Experiment gives MnCo2Ge (Fm-3m) an ordered moment of 3.61 μB (for Mn, spin moment, neutron scattering). Calculations on full-Heusler MnCo2Ge with DFT-LDA yield a density of electronic states g(E) within roughly 0.4 eV on either side of the Fermi level of 0.531 states/eV per atom and a largest on-site spin moment of 2.909 μB.
With rVV10, we obtain for a neutral Se vacancy (site 2 of 5) in TaW3Se5Te3 [P3m1] (48-atom cell) (remark: doubtful: the cells may differ in a second way, such as a distortion that only some of them made, so their differences needn't come from the stated change) a density of electronic states g(E) within roughly 0.4 eV on either side of the Fermi level of 0.341 states/eV per atom.
With HSE06 hybrid DFT, we obtain for NbTi5C6 [P-3m1] a density of electronic states g(E) within roughly 0.4 eV on either side of the Fermi level of 0.153 states/eV per atom.
Calculations on Ca replacing Ag in PtAg3 [Pm-3m] (site fraction 1/24) with HSE06 hybrid DFT yield a density of electronic states g(E) within roughly 0.4 eV on either side of the Fermi level of 0.207 states/eV per atom.
Calculations on Se replacing O (next to 4 Ca) in Ca2Ru2O7 [I41/amd] (site fraction 1/28) with r2SCAN meta-GGA yield a density of electronic states g(E) within roughly 0.4 eV on either side of the Fermi level of 0.547 states/eV per atom.
Calculations on Pb replacing Al (site 1 of 3) in Ag4Al3 [I4mm] (site fraction 1/15) with r2SCAN meta-GGA yield a density of electronic states g(E) within roughly 0.4 eV on either side of the Fermi level of 0.324 states/eV per atom.
Calculations on a neutral Ta-on-W antisite defect in Ta3W [R-3m] (simulation box of 32 atoms) with HSE03 yield a density of electronic states g(E) within roughly 0.4 eV on either side of the Fermi level of 0.915 states/eV per atom.
With HSE06 hybrid DFT, we obtain for Zr3Ti2Ag [P4/mmm] a density of electronic states g(E) within roughly 0.4 eV on either side of the Fermi level of 0.833 states/eV per atom.
Calculations on a neutral Fe vacancy in Mg2FeO4 [I41/amd] (28-atom cell) with DFT-LDA yield a density of electronic states g(E) within roughly 0.4 eV on either side of the Fermi level of 0.368 states/eV per atom, a spin polarization near the Fermi level of 50.47 %, a net spin magnetisation per cell of 7.985 μB and a largest on-site spin moment of 3.229 μB.
Calculations on Sr2Au4Ge3As [P-4m2] with r²SCAN+SOC yield a density of electronic states g(E) within roughly 0.4 eV on either side of the Fermi level of 0.358 states/eV per atom.
With DFT (PBEsol), we obtain for TaHg3 [Pm-3m] a density of electronic states g(E) within roughly 0.4 eV on either side of the Fermi level of 0.403 states/eV per atom.
With r2SCAN meta-GGA, we obtain for a neutral Pt vacancy defect (next to 2 Au, 8 Pt and 2 Sn) in Pt6AuSn [P4/mmm] (simulation box of 32 atoms) a density of electronic states g(E) within roughly 0.4 eV on either side of the Fermi level of 0.811 states/eV per atom.
Calculations on Zr2CoNi3Ge3 [Amm2] with HSE12s yield a density of electronic states g(E) within roughly 0.4 eV on either side of the Fermi level of 0.434 states/eV per atom.
Calculations on a neutral Zn-on-Au antisite defect in Nb4AuZnC2 [P-6m2] (simulation box of 32 atoms) with DFT (PBEsol) yield a density of electronic states g(E) within roughly 0.4 eV on either side of the Fermi level of 0.478 states/eV per atom.
Calculations on a neutral Zn vacancy defect in Sr2AgZn [P4/mmm] (simulation box of 32 atoms) with HSE06 hybrid DFT yield a density of electronic states g(E) within roughly 0.4 eV on either side of the Fermi level of 0.672 states/eV per atom.
With r2SCAN meta-GGA, we obtain for a neutral Ge vacancy in Ca2RhGeSn [C2/m] (30-atom cell) a density of electronic states g(E) within roughly 0.4 eV on either side of the Fermi level of 0.483 states/eV per atom.